{"formula": "CaNiGe", "sg": "P21/c", "xc": "r²SCAN", "imaginary dielectric function ε_2 (interband only) at 3 eV": 8.7, "imaginary dielectric function ε_2 (interband only) at 5 eV": 6.5}
{"formula": "K4Rh3IrS8", "sg": "R-3m", "xc": "r²SCAN", "per-atom electron population of the occupied K(3p) states": 6.0, "K 3p-band center vs. VBM (occupied states) [eV]": -14.36, "per-atom electron population of the occupied Rh(4d) states": 7.8, "Rh 4d-band center vs. VBM (occupied states) [eV]": -2.43, "per-atom electron population of the occupied Ir(5d) states": 7.6, "Ir 5d-band center vs. VBM (occupied states) [eV]": -2.49}
{"formula": "VCuGa2", "sg": "P4/mmm", "xc": "r²SCAN", "bulk modulus B_0 [GPa]": 132}
{"formula": "CaPt5P2", "sg": "Immm", "xc": "r²SCAN", "minimum Pt–P interatomic distance [angstrom]": 2.25, "minimum Ca–P interatomic distance [angstrom]": 3.12}